Calculated properties

Crystal, Space group, Case, Functional, Remark, Result
LuO2, C2/m, "(010) surface, 7.1 Å film", r2SCAN meta-GGA, -, calculated smallest direct gap 3.095 eV
BaCu2S2, Pnma, "(001) surface, 20.4 Å film", vdW-DF3-opt1, doubtful: it includes the strain energy of another functional's geometry, surface energy 0.8 J/m2